When Sc3Ru2IrAl3 [P-62m] is calculated with PET-OMat-S (machine-learned potential), the single-crystal elastic constant C44 is 49.11 GPa, the isotropic Poisson ratio (VRH) is 0.367, the longitudinal sound speed in the polycrystalline material is 5.185 km/s, the polycrystalline shear wave velocity is 2.376 km/s and the θD^el is 308.9 K.

We ran r2SCAN on Rh-site Mn (Mn_Rh) in Pd7Rh [No. 225] (on 1 of 4 sublattice sites) and found that its DOS near EF (about ±0.4 eV) is 1.185 states/eV per atom, its DOS spin polarization near EF is -34.43 %, its total spin moment per cell is 10.17 μB and its largest on-site spin moment is 4.134 μB.

In experiments on MgMoO4 (C2/m), the formation enthalpy is -335.5 kcal/mol (298 K). We ran WC on beta-magnesium molybdate [No. 12] (remark: doubtful: it includes the strain energy of another functional's geometry) and found that its heat of formation is -2.33 eV atom⁻¹.

When the (10-10) surface of Ga3Ge2NiSc3 [No. 189] (17.2-Å-thick slab) is calculated with HSEsol, the vacuum work function is 3.51 eV.

When Al-site Si (Si_Al) (next to 4 As) in AlAs2In2P [No. 1] (on 1 of 4 sublattice sites) is calculated with HSE06, the computed energy of the lowest unoccupied state relative to the highest occupied state is 0.000 eV.

We ran r2SCAN on a free-standing 2D crystal of SeSi2 [No. 63] (N = 2 layers) and found that its E_vac − E_VBM is 4.80 eV.

Experiment gives Fe (Im-3m) a work function of 4.67 eV. We ran PBEsol on the (11-20) surface of Fe [P6/mmm] (7.6 Å film) (remark: doubtful) and found that its vacuum work function is 4.94 eV.

We ran HSE06 on the (010) surface of Pb4Se2SnTe3 [No. 44] (9.5-Å-thick slab) and found that its computed lowest direct bandgap is 1.205 eV.

We ran r2SCAN on Mn-site Fe (Fe_Mn) (site 3 of 4) in Mn8TaZr3 [No. 8] (on 1 of 24 sublattice sites) (remark: doubtful) and found that its DOS near EF (about ±0.4 eV) is 0.800 states/eV per atom, its DOS spin polarization near EF is -5.92 %, its total spin moment per cell is 35.04 μB and its largest on-site spin moment is 3.341 μB.

When the (10-10) surface of TeO3 (tellurium trioxide) [No. 167] (4.3-Å-thick slab) is calculated with HSE06 (remark: doubtful: the cells may differ in a second way, such as a distortion that only some of them made, so their differences needn't come from the stated change), the average nearest-neighbor distance is 1.854 Å.

When PtTeY2 [No. 160] is calculated with PET-OMAD-S (machine-learned potential) (remark: without LO-TO splitting), the highest-frequency Γ mode without LO–TO splitting is 192 cm⁻¹.

When the (010) surface of ordered NbNiGe0.5Si0.5 [No. 26] (7.1-Å-thick slab) is calculated with r2SCAN, the DOS near EF (about ±0.2 eV) is 0.906 states/eV per atom.